| Formula | System | Theory | Remark | Vacuum-level shift upon adsorption (vs. the adsorbate-free surface) [eV] |
|---|---|---|---|---|
| OH-terminated α-Al2O3(1-102) with terminal and bridging OH densities of 4.1 and 4.1 nm⁻², respectively | reacted HBr (split into Br (on Al) and H (on O)), coverage 0.82 × 10¹⁴ cm⁻² | r2SCAN on r2SCAN+rVV10 geometries | other products may be lower | 0.19 |
| β-Si3N4(0001) with 6.0 F and 6.0 NH per nm² | intact adsorbed AlCl3, coverage 0.67 per nm² | r2SCAN on r2SCAN+rVV10 geometries | - | 0.65 |
| hydroxylated m-HfO2(-111) with terminal and bridging OH coverages of 2.3 and 2.3 nm⁻² | intact adsorbed SiH2(NEt2)2, coverage 0.57 × 10¹⁴ cm⁻² | r2SCAN on r2SCAN+rVV10 geometries | - | -0.34 |
| TiO2(101) (anatase, clean surface) | intact adsorbed SiH2Cl2, coverage 0.86 × 10¹⁴ cm⁻² | r2SCAN on r2SCAN+rVV10 geometries | at best metastable, as a reacted form is lower | -0.58 |